Computed values

| crystal | system | method | remark | result |
|---|---|---|---|---|
| silicon (100) surface in the 2×1 reconstruction with one chlorine atom bonded to each dimer atom | C atom (in C4H10AlO; bonded to 3 H and C; one of 2 alike) of reacted AlMe2(OiPr) (split into C4H10AlClO (with Cl from the slab, with no bond to the surface) and CH3 (on Si)), at a coverage of 0.85/nm² | HSE06 ΔSCF on r2SCAN+rVV10 geometries | its lab check passed, but had no case like this; other products may be lower | core-level C 1s binding energy (from the vacuum level of the adsorbate-free surface, calibrated to one measured line) 289.46 eV |
| amorphous SiO2 with 4.1 OH per nm² | C atom (in C3H6O; bonded to O and 2 C, and to O of the surface) of reacted acetone (inserted into a surface Si-O bond), coverage 0.69 per nm² | PBEsol ΔSCF on r2SCAN+rVV10 geometries | its lab check passed, but had no case like this; one small patch, and a learned potential made the glass; the surface is metastable, as it has a lower form; other products may be lower | core-level C 1s binding energy (from the vacuum level of the adsorbate-free surface, calibrated to one measured line) 294.31 eV |
| uncovered (0001) face of ruthenium | C atom (bonded to O and W, and to 3 Ru of the surface; one of 2 alike) of intact adsorbed W(CO)6, at a coverage of 0.99/nm² | r2SCAN ΔSCF on r2SCAN+rVV10 geometries | its lab check passed, but had no case like this; at best metastable, as a reacted form is lower | core-level C 1s binding energy (from the Fermi level, calibrated to one measured line) 285.05 eV |
| amorphous HfO2 with 6.7 OH per nm² | C atom (bonded to H and 2 O) of intact adsorbed HCOOH, coverage 0.84 per nm² | r2SCAN ΔSCF on r2SCAN+rVV10 geometries | its lab check passed, but had no case like this; one small patch, and a learned potential made the glass; at best metastable, as a reacted form is lower; less sure, as electrons probably drifted into a level that the hole pulls down | core-level C 1s binding energy (from the vacuum level of the adsorbate-free surface, calibrated to one measured line) 293.67 eV |